Calculated properties

formula & space group & method & result & expt. \\
\hline
Al₂₅Y₂N₂₇ & P3m1 & DFT (r2SCAN) & density 3.51 g/cm³; energy above competing phases 66 meV/atom; cohesive energy 5.80 eV/atom & - \\
chalcostibite CuSbS2 & Pnma & r2SCAN+rVV10 & density 5.04 g/cm³; energy above competing phases 2 meV/atom; cohesive energy 3.58 eV/atom & density 5.01 g/cm³ (chalcostibite, calculated from X-ray cell) \\
Lu15AgTi16O56 & C2/m & DFT (r2SCAN) & density 7.26 g/cm³; energy above competing phases 31 meV/atom; cohesive energy 6.91 eV/atom & - \\
Au₃CuHf₂ & P4/nmm & DFT (r2SCAN) & density 15.92 g/cm³; energy above competing phases 64 meV/atom; cohesive energy 4.94 eV/atom; states at Fermi level 0.37 per eV per atom & - \\
Cu₃YP₂ & P3̄m1 & DFT (r2SCAN) & density 6.35 g/cm³; energy above competing phases 54 meV/atom; cohesive energy 4.41 eV/atom; states at Fermi level 0.06 per eV per atom & - \\
ScCuS₂ & P3̄m1 & r2SCAN+rVV10 & density 3.90 g/cm³; energy above competing phases 101 meV/atom; cohesive energy 5.02 eV/atom & - \\
YLiH₄ & P4̄2c & DFT (r2SCAN) & density 2.52 g/cm³; energy above competing phases 97 meV/atom; cohesive energy 3.04 eV/atom & - \\
Sn₄CoMn & I422 & DFT (r2SCAN) & density 8.36 g/cm³; energy above competing phases 127 meV/atom; cohesive energy 3.41 eV/atom; states at Fermi level 0.27 per eV per atom & - \\
Sc₂Ba₂O₅ & Pbam & DFT (r2SCAN) & density 5.24 g/cm³; energy above competing phases 18 meV/atom; cohesive energy 6.35 eV/atom & - \\
Al₃BC₃ & P3̄c1 & DFT (r2SCAN) & density 2.66 g/cm³; energy above competing phases -31 meV/atom; cohesive energy 5.91 eV/atom & Al3BC3 (phase not stated): density 2.58 g/cm³ (ceramic) \\
Hf₂Te₁₃ & C2/m & r2SCAN+D4 & density 6.60 g/cm³; energy above competing phases 42 meV/atom; states at Fermi level 0.36 per eV per atom & - \\
Th₂BaNa₂N₄ & R3̄m & r2SCAN+rVV10 & density 7.43 g/cm³; energy above competing phases 60 meV/atom; cohesive energy 5.18 eV/atom & - \\
PaLi₃S₄ & P2/c & DFT (r2SCAN) & density 4.06 g/cm³; energy above competing phases -58 meV/atom; cohesive energy 4.54 eV/atom & - \\
BaHfF6 & R-3 & DFT (r2SCAN) & density 6.02 g/cm³; energy above competing phases 29 meV/atom; cohesive energy 5.87 eV/atom & - \\
Ni₁₀La₆Br & Cmmm & DFT (r2SCAN) & density 7.05 g/cm³; energy above competing phases 66 meV/atom; cohesive energy 4.59 eV/atom; states at Fermi level 0.59 per eV per atom & - \\
La₇CsGe₃Te₅ & P2₁/m & DFT (r2SCAN) & density 5.73 g/cm³; energy above competing phases 11 meV/atom; cohesive energy 4.75 eV/atom & - \\